Computed values

Within GW (G0W0@HSE06), Ag2CdGeTe4 [#82] (start: HSE06) is found to have a theoretical electronic band gap of 1.03 eV.
Pb4Bi2S7 [R-3m] was studied in r2SCAN+rVV10, where its atomic volume equals 26.1 Å3/atom.
LaMgGa3O7 [#35] was studied in DD-r2SCANH with spin-orbit coupling, where its DD-r²SCANH Eg(min. direct) − Eg(fundamental) equals 0.00 eV.
chalcopyrite CuBS2 was studied in DFT-r2SCAN, where its elongation of the Wulff shape equals 1.29, its flatness of the equilibrium crystal habit equals 1, its dominant facet family's share of the equilibrium crystal shape (ECS) area equals 54 %, its weighted surface energy γ̄ (Wulff shape) equals 0.41 J m-2, its formation energy of a 5 nm nanoparticle equals -0.397 eV/atom and its sphericity of the equilibrium crystal shape equals 0.89.
Within r2SCAN+U, MgNiMnO4 [#91] is found to have an atomic volume of 10.2 Å3/atom.
Within r2SCAN+U, ZnMnF6 [#148] is found to have an E_f of -2.58 eV/atom.
Al2GeTe [Pna21] was studied in DFT-HSE06, where its theoretical smallest direct gap equals 1.65 eV, its theoretical band gap with SOC equals 1.52 eV, its ρ_calc equals 3.94 g/cm^3 and its energy above the lowest-energy combination of other phases equals 7 meV/atom.
A neutral vacant titanium site (VTi) in TiRhCu2 [#139] was studied in DFT-r2SCAN, where its total magnetic moment change ΔM upon vacancy formation equals 0.00 μ_B.
Within DFT-r2SCAN, Ti3S (041) [#63] is found to have a WF of 3.83 eV.
Within r2SCAN+U, the (0001) surface of Ni5O8 [R-3m] is found to have an IP of 5.08 eV.
Tm4AsS3 (100) [#65] was studied in r2SCAN+rVV10, where its surface energy γ equals 0.90 J m-2.
Within RPBE, BaYNi (010) [#63] is found to have a RPBE-calculated hydrogen adsorption energy ΔE_H* of -0.62 eV, an adsorption energy of CH3 calculated with the RPBE functional of 0.47 eV and a DFT-RPBE adsorption energy of atomic hydrogen minus that of CH3 of -1.09 eV.